Calculated properties

Q: What does PBEsol give for orthorhombic ordered Ta<sub>1.5</sub>Nb<sub>0.5</sub>O<sub>5</sub> (space group Amm2) (at 1.5 GPa)?
A: The lowest optical phonon at the zone centre (negative if imaginary) is 45.15 cm⁻¹.

Task: estimate the PBE+D3(BJ) result for Mg3ZnO4 (space group R-3m) (+1% uniaxial strain along [11-20]).
Answer: energy relative to the unstrained cell 0.743 meV/atom and uniaxial stress, positive in tension 2.731 GPa

Task: estimate the r2SCAN result for Pd4GeSi3 (space group Pm).
Answer: energy of formation -0.49 eV per atom

Q: What does PBE give for monoclinic NbTi<sub>3</sub>O<sub>8</sub> (space group C2/m) (remark: doubtful)?
A: The density of states within about 0.4 eV of the Fermi level is 0.359 states/eV per atom and the spin polarisation near the Fermi level is 20.14 %.